Calculated properties

Compound & Space group & System & Theory & Remark & Result \\
\hline
tetragonal SnBaF4 & - & substitutional In impurity at the Sn site (In(Sn)), sublattice concentration 1/4 & vdW-DF-C09 & - & cell spin magnetic moment 1 μB; largest local magnetic moment (spin contribution) 0.549 μB \\
Ti5NbN6 & C2/m & - & DFT-PBEsol & - & average volume per atom 9.5 Å³/atom \\
Hf3S5Se & No. 156 & neutral Hf vacancy (V(Hf)) (site 2 of 3), 36 atoms/cell & r2SCAN+D3(BJ) & doubtful: the moment doesn't fit the electron count, so bands are partly filled on this k-mesh & cell spin magnetic moment 3.553 μB; largest local magnetic moment (spin contribution) 0.392 μB \\
Mg3Si2GeP6 & No. 157 & - & TPSS & doubtful: the average over energy may be far from the value at the Fermi level itself, and can even change the other way & electronic density of states near the Fermi level (within about 0.4 eV) 0.194 states/eV per atom \\
Pb3SnO4 & No. 107 & - & r2SCAN+rVV10 & - & average volume per atom 19.2 Å³/atom \\
Sn4Se5S3 & No. 8 & free-standing 2D crystal, 1 ML & SCAN & doubtful & electron affinity (EA) 5.40 eV \\
HgZnSSe (11-20) & No. 160 & 4.1-Å-thick slab & PW91 & - & E_vac − E_VBM 5.71 eV \\
L10 PtCo & - & - & DFT-r2SCAN & doubtful: it includes the strain energy of another functional's geometry & ΔE_f -0.15 eV per atom \\
MnP-type PdGe (001) & No. 62 & 12.7-Å-thick slab & rev-vdW-DF2 & doubtful: it includes the strain energy of another functional's geometry & γ_surf 1.43 J/m2 \\
FeGe2TaO6 & Fm-3m & - & DFT-PBE & - & largest local magnetic moment (spin contribution) 0.904 μB \\
Ta2W & Fmmm & (100) surface, 8.1 Å film & DFT-PBEsol & - & mean nearest-neighbour (NN) spacing 2.643 Å; vertical distance between the film's topmost and bottommost nuclei 6.215 Å; shortest interatomic contact 2.592 Å \\
CoC2N2S2 & No. 12 & free-standing 2D crystal, 1 ML & r2SCAN+rVV10 & - & net magnetic moment μ 0.14 μB per atom \\
SnGaAg2 (11-20) & No. 187 & 6.5-Å-thick slab & DFT-r2SCAN & doubtful: it includes the strain energy of another functional's geometry & γ_surf 0.30 J/m2 \\
AgO & No. 131 & substitutional Li impurity at the Ag site (Li(Ag)), dopant: Li, 12.5% & DFT-PBEsol & - & cell length c 5.458 Å; average distance from the dopant site to its 4 nearest neighbors 2.091 Å; change in average atomic volume -3.702 % \\
B3InP2As2 & P1 & - & DFT-PBEsol & - & ρ 4.845 g/cm3; mean nearest-neighbour (NN) spacing 2.073 Å; average distance between In and its 4 nearest neighbours 2.490 Å \\
Zn3Hg2S5 (11-20) & No. 160 & 5.9-Å-thick slab & DFT-r2SCAN & - & electron affinity (EA) 4.09 eV \\